First-principles data

At the r2SCAN on r2SCAN+rVV10 geometries level, a surface Mo atom (bonded to 2 O and 10 Mo, and to C of the adsorbate; 1.2 Å below the adsorbate-free surface's top heavy atom) beside reacted W(CO)6 (split into C5O5W (on Mo and O) and CO (on Mo)) on Mo(110) slab with a p(2×1) array of O adatoms in threefold-coordinated hollows (½ monolayer) (coverage 0.89 × 10¹⁴ cm⁻²) (remark: other products may be lower) shows a ground-state QTAIM charge of Mo of 0.66 e and a Bader charge of Mo with the core hole (hole charge included) of 0.20 e.